Compound & Symmetry & Theory & Remark & Result \\
\hline
Zn$_{3}$RuFe$_{2}$ & P4/mmm & HSE06 & doubtful: the cell isn't fully relaxed & magnetic moment 1.1 μB/atom \\
Zn$_{2}$PtTi$_{3}$ & P-3m1 & PET-OMat-S (machine-learned potential) & - & bulk modulus 125 GPa \\
AuCuLu$_{2}$ & Fm-3m & PBEsol & - & lowest optical phonon at the zone centre (negative if imaginary) 66.60 cm⁻¹ \\
GaPdV$_{2}$ & P4/mmm & PBEsol & - & resistivity times mean free path, ρλ (along c) 12.15 10⁻¹⁶ Ω m² \\
Ru$_{2}$Si & Fm-3m & MS1 & - & volume 14 Å³/atom \\
HgCdS$_{2}$ & I-42d & GW (G0W0@HSE06) & - & calculated band gap 1.3 eV \\
In$_{3}$Sc$_{2}$N$_{5}$ & Imm2 & PBEsol & - & lowest optical phonon at the zone centre (negative if imaginary) 77.29 cm⁻¹ \\
Bi$_{2}$LaO$_{4}$Br & P4/mmm & PBE0-1/3+SOC & - & calculated smallest direct gap 3.925 eV \\